Within LDA, tetragonal CsRbAu2S4 [#83] (remark: doubtful: it includes the strain energy of another functional's geometry) is found to have a ΔH_mix relative to RbAuS2 (P4/mbm) and CsAuS2 (P4/mbm) of 1.439 meV per atom.
Within rev-vdW-DF2, trigonal Hf3Co2Ga4 [#143] is found to have a D(E) averaged from about 0.4 eV below to about 0.4 eV above E_F of 0.506 states/eV per atom.